{"formula": "Si0.5Ge0.5(100)-(2×1), with one H on each dimer atom versus amorphous HfO2 with 6.7 OH per nm²", "case": "initial uptake of tetrakis(dimethylamido)hafnium after the inhibitor (dimethylamino)trimethylsilane (100 Pa; a full layer wherever it stays), precursor pressure at the surface 10 Pa", "xc": "transition-state theory on r²SCAN+rVV10 (no better than guessing on published processes)", "remark": "this method missed its lab check on sticking probabilities; first steps on ideal surfaces, not a film's selectivity; one patch of a glass that a learned potential made; the limits are for a further step that takes 1 s or no time; this approach missed its lab check on selectivity; uptake on H-terminated SiGe may be too low; uptake on HfO2 is rough", "lower-bound Δlog₁₀(uptake rate) at 150 °C (H-terminated SiGe minus HfO2)": 1.9, "lower-bound Δlog₁₀(uptake rate) at 250 °C (H-terminated SiGe minus HfO2)": 2.5, "upper bound on log10 of the uptake rate ratio of H-terminated SiGe to HfO2 at 150 °C": 14.9, "upper bound on log10 of the uptake rate ratio of H-terminated SiGe to HfO2 at 250 °C": 13.1}